Simulation summary

Within DFT-r2SCAN, La₅Zn₂Sn [I4/mcm, tetragonal] is found to have a Δa/a (%) per 1% ΔV/V of 0.31 and a percent expansion of the c axis for 1% volume expansion of 0.38.

Within DFT-r2SCAN, IrInSn₃ [Pmma, orthorhombic] is found to have an EFG tensor eigenvalue V_zz for Ir of 6.09 ×10²¹ V/m², an EFG asymmetry (Ir) of 0.71, an abs(C_Q) for Ir of 120 MHz and a highest NQR transition frequency for Ir of 64.9 MHz.

Within r2SCAN+rVV10, Tl₄HgBr₆ [P4/mnc, tetragonal] is found to have an EFG asymmetry (Tl) of 0.24, an EFG tensor eigenvalue V_zz for Hg of -36.0 ×10²¹ V/m², an EFG asymmetry (Hg) of 0.00, an abs(C_Q) for Hg of 337 MHz and a highest NQR transition frequency for Hg of 168 MHz.

La on Ba's site in Ba2BiSbO6 [C2/m] was studied in r2SCAN with HSE06 band edges, where its (+/-) CTL below the CBM equals 0.29 eV.